DFT results

Within vdW-DF-cx, KBrCl2 (R-3m) (keeping the RbBrCl2 lattice) (remark: without LO-TO splitting) is found to have a highest zone-center phonon of 259 cm⁻¹.

Within DFT-PBEsol, PdCu2Ag (P4/mmm) (remark: without LO-TO splitting) is found to have a highest zone-center phonon of 229 cm⁻¹.

Within HISS, MoZn2Al (P4/mmm) (+3% shear deformation between [100] and [001]) (remark: without LO-TO splitting) is found to have a highest zone-center phonon of 342 cm⁻¹.

VTiCN (R3m) (5 GPa) was studied in DFT-r2SCAN (remark: without LO-TO splitting), where its highest zone-center phonon equals 731 cm⁻¹.

Bi3SbS3Te3 (Pm) (-2.4% uniaxial strain along [010]) was studied in SevenNet-0+D3(BJ) (machine-learned potential) (remark: without LO-TO splitting), where its highest zone-center phonon equals 215 cm⁻¹.

Within SevenNet-0 (machine-learned potential), BaCaOS (P6_3mc) (remark: without LO-TO splitting) is found to have a highest zone-center phonon of 541 cm⁻¹.

Within DFT-r2SCAN, PdGa2 (Fm-3m) (remark: without LO-TO splitting) is found to have a highest zone-center phonon of 178 cm⁻¹.

Within PET-OMat-S (machine-learned potential), KNaTeBr6 (P312) (remark: without LO-TO splitting) is found to have a highest zone-center phonon of 191 cm⁻¹.

Within DFT-r2SCAN, Sr3NF3 (Pm-3m) (remark: without LO-TO splitting) is found to have a highest zone-center phonon of 297 cm⁻¹.

Within PET-OMAD-S (machine-learned potential), Sc2InAlN4 (P2/m) (remark: without LO-TO splitting) is found to have a highest zone-center phonon of 671 cm⁻¹.

Within MACE-MPA-0 (machine-learned potential), Pb2MgSn3Se6 (C2/m) (remark: without LO-TO splitting) is found to have a highest zone-center phonon of 235 cm⁻¹.

MgZrIrGa (F-43m) was studied in DFT-PBEsol (remark: without LO-TO splitting), where its highest zone-center phonon equals 314 cm⁻¹.